First-principles data

According to PBEsol, tetragonal WO₃ in P4/nmm (remark: doubtful) has a relative energy vs. the Pm3̄m polymorph of -17.02 meV atom⁻¹.

According to BLYP, cubic PbTiO₃ (starting symmetry: Pmmm) has a relative energy vs. the Pm3̄m polymorph of 0.00 meV atom⁻¹.

According to LDA, NaNbO₃ in Pna2₁ has a relative energy vs. the Pm3̄m polymorph of -33.70 meV atom⁻¹.

According to LDA, cubic BaZrO₃ (initial space group R3m) (remark: doubtful: it includes the strain energy of another functional's geometry) has a relative energy vs. the Pm3̄m polymorph of -0.05 meV atom⁻¹.

At the MACE-MPA-0 (machine-learned potential) level, tetragonal SrSnO₃ in I4/mcm shows a relative energy vs. the Pm3̄m polymorph of -35.64 meV atom⁻¹.

According to rev-vdW-DF2, Sn in Fmmm (remark: doubtful) has a relative energy vs. the Pm3̄m polymorph of 2.30 meV atom⁻¹.

According to revPBE, rhombohedral Sb (remark: doubtful: it includes the strain energy of another functional's geometry) has a relative energy vs. the Pm3̄m polymorph of -69.30 meV atom⁻¹.

At the PBEsol level, tetragonal SrHfO₃ in I4/mcm shows a relative energy vs. the Pm3̄m polymorph of -37.45 meV atom⁻¹.

According to PW91, SrZrO₃ in Amm2 (remark: doubtful: it includes the strain energy of another functional's geometry) has a relative energy vs. the Pm3̄m polymorph of -4.44 meV atom⁻¹.

At the PET-MAD-S 1.6 (machine-learned potential) level, 2H-GaSb (relaxed from Cmc2_1) shows a relative energy vs. the Pm3̄m polymorph of -501.3 meV atom⁻¹.

At the rigid-ion Morse (force field) level, rhombohedral BaTiO₃ in R3m shows a relative energy vs. the Pm3̄m polymorph of 0.00 meV atom⁻¹.

At the PBE level, PbSnO3 in P4mm shows a relative energy vs. the Pm3̄m polymorph of -22.63 meV atom⁻¹.